Compound & Space group & Theory & Density of states N(E) averaged over approximately E$_F$ ± 0.4 eV [states/eV per atom] \\
\hline
Y$_4$InSe$_3$ (yttrium indium selenide) & I4/mmm & GGA-PBEsol & 0.305 \\